Calculated properties

1. CaCu2Al2 (space group P4/nmm, tetragonal), (100)-oriented surface, 8.3 Å slab: AM05 work function 3.46 eV
2. Mn4AlC2As (space group P-6m2, hexagonal), (11-20)-oriented surface, 4.4 Å slab: DFT (r2SCAN) calculated band gap 0.00 eV
3. BaTiNiP2 (space group I-4m2, tetragonal), Al_Ni, on 1 of 5 sublattice sites: r2SCAN+rVV10 (remark: doubtful: the moment doesn't fit the electron count, so bands are partly filled on this k-mesh) net spin moment of the cell 1.165 μB, largest spin moment on one atom 0.166 μB
4. Y3Cu9ZnGa5 (space group C2/m, monoclinic), dopants close together: PET-OMat-S (machine-learned potential) interaction energy of the pair (negative for attraction) 0.010 eV